Calculations on tetragonal ordered LaAu2Ge0.5Si1.5 (No. 115) with r2SCAN meta-GGA yield a nearest-neighbour bond length d(Au–Si) of 2.46 Å, a nearest-neighbour bond length d(Au–Ge) of 2.58 Å and a nearest-neighbour bond length d(La–Si) of 3.37 Å.
With r2SCAN meta-GGA, we obtain for BaSiN2 (Cmce) a single-crystal elastic constant C44 of 27.6 GPa, a single-crystal elastic constant C55 of 28.8 GPa and a single-crystal elastic constant C66 of 21.5 GPa.
With r2SCAN meta-GGA, we obtain for orthorhombic Sr-Pt-Ag-Al compound SrPtAgAl5 (No. 44) a total DOS at the Fermi energy calculated with SOC of 0.26 per eV per atom.
Calculations on Ti5Mn4Ga (P4/mmm) with r2SCAN meta-GGA yield a V/N of 14.0 A^3/atom.
With r2SCAN meta-GGA, we obtain for orthorhombic Mn-Pt-Cu compound Mn3Pt4Cu (No. 47) a single-crystal elastic constant C44 of 116 GPa, a single-crystal elastic constant C55 of 114 GPa and a single-crystal elastic constant C66 of 112 GPa.
Calculations on trigonal AlSrIO6 (No. 163) with r2SCAN meta-GGA yield a m_e* in the ab plane of 0.59 m_0 and an effective electron mass in the c direction of 1.1 m_0.
With r2SCAN meta-GGA, we obtain for hexagonal calcium iridium gallium germanide (Ca3IrGa3Ge2) (No. 189) a Ca 3d partial density of states at the Fermi level per eV per Ca atom of 0.48, an Ir 5d partial density of states at the Fermi level per eV per Ir atom of 0.64, a Ga 4s partial density of states at the Fermi level per eV per Ga atom of 0.073, a Ga 4p partial density of states at the Fermi level per eV per Ga atom of 0.65, a Ge 4s partial density of states at the Fermi level per eV per Ge atom of 0.020 and a Ge 4p partial density of states at the Fermi level per eV per Ge atom of 0.53.
Calculations on rhombohedral Sr2AsI (No. 166) with r²SCAN+rVV10 yield a magnitude of e²qQ/h at the As site of 27.4 MHz, a highest ν_NQR(As) of 13.7 MHz, a V_zz(I) of 0.131 ×10²¹ V/m², a η of the EFG at I of 0.00, a magnitude of e²qQ/h at the I site of 2.18 MHz and a highest ν_NQR(I) of 0.654 MHz.
With r²SCAN+U, we obtain for monoclinic NaLi2FeCO7P (No. 4) an a-axis hole effective mass of 4.2 m_0.
With r2SCAN meta-GGA, we obtain for La2LuSbO7 (Imma) a nearest-neighbour bond length d(Sb–O) of 1.98 Å, a nearest-neighbour bond length d(Lu–O) of 2.20 Å and a nearest-neighbour bond length d(La–O) of 2.31 Å.
With r²SCAN+rVV10, we obtain for monoclinic rubidium calcium neptunium telluride (Rb2CaNpTe4) (No. 10) an electron effective mass of 5.40 m_0.
With r²SCAN+rVV10, we obtain for orthorhombic mercury thallium bromide (Hg2TlBr) (No. 63) a real relative permittivity (n² − k²) at 633 nm of 18 and an absorptive part ε_2 of the complex permittivity for 633 nm light of 4.4.
With r2SCAN meta-GGA, we obtain for monoclinic Ba-Mg-Sn compound Ba2MgSn3 (No. 8) a perceptual lightness L* of 74, an a* of -2, a CIELAB b* (+ yellow, − blue) of -1 and a C*_ab of 2.
Calculations on hexagonal Sr-Zr-Zn compound SrZrZn4 (No. 191) with r2SCAN meta-GGA yield a shear modulus μ of 41.2 GPa, a Young's modulus of 102 GPa, a Poisson's ratio σ of 0.24, a density of 5.87 g/cm^3, a K of 63.5 GPa and a universal elastic anisotropy (A_U) of 0.87.
With r2SCAN meta-GGA, we obtain for tetragonal Mg-Ag compound Mg4Ag (No. 87) an Ag 4d partial density of states at the Fermi level per eV per Ag atom of 0.026.
With r2SCAN meta-GGA, we obtain for tetragonal Fe-Rh-Cu compound FeRhCu (No. 129) a worst-axis ρ_0λ of 16.0 ×10⁻¹⁶ Ω m² and a degree of spin polarization of the current of 52 %.